LDA gives a (100) superlattice of rutile TiO2 and GeO2 (1 and 3 cation planes in turn, stress-free) (remark: not checked against measurements) a formation energy from 0.25 rutile TiO2 and 0.75 rutile GeO2 of 5.0 meV per formula unit.
HSE06 on r²SCAN+rVV10 geometries predicts that a (110) superlattice of rutile TiO2 and GeO2 (1 and 3 cation planes in turn, stress-free) (remark: not checked against measurements) has a formation energy from 0.25 rutile TiO2 and 0.75 rutile GeO2 of 27.5 meV per formula unit.
PBEsol gives a TiO2/GeO2 superlattice (rutile phase, (001) stacking) (period of 1 + 3 cation planes, relaxed to zero stress) (remark: not checked against measurements) a formation energy from 0.25 rutile TiO2 and 0.75 rutile GeO2 of 72.7 meV per formula unit.